First-principles data

At the PBEsol level, the band of the O-H stretch of hydrogen-bonded OH bonded to Si (the higher in wavenumber of 2 such; one mode per cell) at the reacting site after the step O-H* + HfCp(NMe2)3 → O-Hf(C5H5)(NMe2)2* + HNMe2 on alpha-cristobalite SiO2 (101) surface carrying 4.9 × 10¹⁴ single silanols/cm² (slab model with a cell area of 1.6 nm²) (remark: not checked against measurements; the product may have lower forms; rough, from few k-points) shows a total in-plane IR intensity per cell (both components added) of 1200 km/mol.
According to rev-vdW-DF2, the band of the bend of SiH bonded to C and two Si (mixed with the skeletal bend at C bonded to four Si; C-Si stretch of SiH bonded to C and two Cl; the higher in wavenumber of 2 such; one mode per cell) at the reacting site after the step SiH2Cl2(g) → SiHCl2* + H* (at the two atoms of one dimer (bare Si and bare C)) on (2×1) reconstruction of clean Si(001) (slab model with a cell area of 2.4 nm²) (remark: not checked against measurements; the product may have lower forms) has an infrared intensity per cell for polarization perpendicular to the surface of 3.9 km/mol.
At the PBEsol level, the band of the O-H stretch of OH bonded to two Al (the 3rd highest in wavenumber of 3 such; one mode per cell) on a-Al2O3 with 7.2 surface OH sites per nm² (slab model with a cell area of 1.1 nm²) (remark: not checked against measurements; one small patch, and a learned potential made the glass) shows an infrared intensity per cell for polarization perpendicular to the surface of 91 km/mol.
According to PBEsol, the band of the antisymmetric Hf-O stretch of O bonded to three Hf (mixed with the skeletal bend at Hf bonded to seven O; the 3rd highest in wavenumber of 3 such; one mode per cell) at the reacting site after the step O-H* + HfCl4 → O-HfCl3* + HCl on HfO2(001) (monoclinic, hydroxylated, 7.6 bridging OH/nm²) (slab model with a cell area of 1.1 nm²) (remark: not checked against measurements; the product may have lower forms; less sure, as it couples to atoms that were held; rough, from few k-points) has a total in-plane IR intensity per cell (both components added) of 9.2 km/mol.
According to r2SCAN+rVV10, the band of the bend of OH bonded to Hf and Zr (mixed with the Hf-O stretch of OH bonded to Hf and Zr; the 3rd highest in wavenumber of 3 such; one mode per cell) at the reacting site after the step O-H* + HfCl4 → O-HfCl3* + HCl on hydroxylated monoclinic ZrO2(-111), with 4.5 bridging OH per nm² (1.3 nm² cell) (remark: not checked against measurements; the product may have lower forms) has an infrared intensity per cell for polarization perpendicular to the surface of 6.2 km/mol.
According to PBEsol, the band of the antisymmetric N-H stretch of NH2 bonded to Mo (one mode per cell) at the reacting site after the step N-MoCl4* + NH3 → N-MoCl3(NH2)* + HCl (earlier: MoCl5 binds at N-H and loses Cl as HCl; one surface proton had also moved) on β-Si3N4(0001) surface terminated with 6.0 NH2 and 6.0 NH per nm² (slab model with a cell area of 1.5 nm²) (remark: not checked against measurements; the product may have lower forms) has an infrared intensity per cell for polarization perpendicular to the surface of 0.0 km/mol.
According to r2SCAN+rVV10, the band of the antisymmetric C-H stretch of CH3 bonded to Si (6 modes per cell) at the reacting site after the step Ge-H* + SiMe3(NMe2) → Ge-SiMe3* + HNMe2 on dimerized Ge(100) slab (2×1 reconstruction, one terminal H per dimer atom) (slab model with a cell area of 1.3 nm²) (remark: not checked against measurements; this method's intensities are noisy on Si and Ge, and weak ones by twofold or more; the product may have lower forms) has an infrared intensity per cell for polarization perpendicular to the surface of 14 km/mol.
According to r2SCAN+rVV10, the band of the N-H stretch of hydrogen-bonded NH bonded to three Al (one mode per cell) at the reacting site after the step N-H* + SiMe3(NMe2) → N-SiMe3* + HNMe2 on AlN(10-10) surface with each top-layer Al capped by one NH2 and each top-layer N by one H (slab model with a cell area of 0.9 nm²) (remark: not checked against measurements; the product may have lower forms) has an infrared intensity per cell for polarization perpendicular to the surface of 24 km/mol.
According to PBEsol, the band of the antisymmetric Ru-O stretch of O bonded to three Ru (2 modes per cell) at the reacting site after the step MoO2Cl2 → MoOCl2* + O* on adsorbate-free Ru(0001) (slab model with a cell area of 1.0 nm²) (remark: not checked against measurements; the product may have lower forms) has an infrared intensity per cell for polarization perpendicular to the surface of 0.0 km/mol.